Calculated properties

| compound | space group | system | theory | remark | result |
|---|---|---|---|---|---|
| Si-I | - | defect pair of substitutional B and substitutional Sn | HSE06 hybrid DFT | - | net magnetic moment of the defect with charge -1 0 μB |
| Cu₃Pd₂Sr (101̄1) surface | P6/mmm | a half-occupied layer of Cu termination above Pd | r2SCAN meta-GGA | - | mean in-plane tensile surface stress 0.9 N/m |
| BaCuLaS₃ (001) surface | Pnma | Ba termination above S, from the bulk band edges | HSE06 hybrid DFT | - | conduction band minimum below the vacuum level 1.84 eV |
| 4H-CSi | - | Cu on the C site, 2a (0, 0, 0.19) | r²SCAN with HSE06 band edges | further charges may be stable | ZPL energy for electron capture by the +2 charge state 1.79 eV; lattice relaxation energy for electron capture by the +2 charge state 0.48 eV; mean phonon energy of the q → q − 1 electron-capture transition with q = +2 63 meV; lower bound to the Huang-Rhys S factor for electron capture at a centre in charge state +2 7.7; classical nonradiative multiphonon (NMP) barrier for electron capture in charge state +2 0.89 eV; luminescence band maximum for radiative capture of an electron by the defect with charge +2 1.31 eV |
| In₂S₅Zn₂ | R3m | - | r²SCAN+rVV10 | - | ΔV_vac across the monolayer 3.68 eV; out-of-plane distance between a layer's outermost nuclei 12.62 Å; single-layer strain on separation from the parent crystal -0.4 %; interlayer distance in the bulk crystal 15.16 Å; closest interlayer contact distance 3.32 Å |
| ZnSn(As₁₋ₓPₓ)₂ (x = 0.375) | I4̄2d | random mixed crystal | HSE06 hybrid DFT | - | calculated band gap 1.10 eV |
| BaO₆PdTe | P312 | Sb on the Te site, in equilibrium with the competing phases the host would decompose into | r²SCAN with HSE06 band edges | - | formation energy ΔE_f with the Fermi level at the center of the bandgap 1.43 eV |
| Al₃GaSb₄ | P4̄3m | Fe on the Ga site | r²SCAN+rVV10 with HSE06 band edges | - | number of unpaired electrons per defect of charge 0 5; number of unpaired electrons per defect of charge -1 4 |
| CuPSe₅Ti | P1̄ | Nb on the Ti site, atomic position 2i: 0.23, 0.5, 0.5 | HSE06 hybrid DFT | - | (+/0) CTL above the VBM 0.03 eV; (+/0) CTL below the CBM 0.90 eV |
| roterbärite (BiCuPdSe₃) | - | Pb on the Bi site | r²SCAN with HSE06 band edges | - | number of unpaired electrons per defect of charge 0 1; number of unpaired electrons per defect of charge -1 0.00 |
| As₃Be₂PSi₂ (100) surface | C2 | a half-occupied layer of As termination above BeSi, from the bulk band edges | HSE06 hybrid DFT | - | conduction band minimum below the vacuum level 4.31 eV |
| MgN₂V (101̄) surface | P2/c | MgN2V termination above MgN2V | r2SCAN meta-GGA | - | magnetic moment within the atomic spheres of the uppermost V atoms 0.15 μB |
| Cd₂SSe | I4̄2d | neutral missing Se atom, Se-rich conditions | r²SCAN+rVV10 | - | unrelaxed defect formation energy 3.84 eV; net moment change 0.0 μB |
| RhS₃Sb | Pnma | N on the S site, 4c site (0.3, 0.25, 0.21) | r²SCAN with HSE06 band edges | - | number of unpaired electrons per defect of charge 0 1; number of unpaired electrons per defect of charge -1 0.00 |
| GaAl4Sb5 | Imm2 | Al vacancy, site 4d at 0 0.4 0.0, in the growth that favours it most | r²SCAN+rVV10 with HSE06 band edges | further charges may be stable | defect formation energy at the valence band maximum (q = +1) 2.19 eV; defect formation energy at the valence band maximum (q = 0) 2.64 eV; defect formation energy at the valence band maximum (q = -1) 2.87 eV; defect formation energy at the valence band maximum (q = -2) 3.62 eV; defect formation energy at the valence band maximum (q = -3) 4.46 eV |
| beta-AsCrO₄ (110) surface | - | O (out of 3 O) termination above 2 O (out of 3 O) and O, from the bulk band edges | HSE06 hybrid DFT | - | conduction band minimum below the vacuum level 4.68 eV |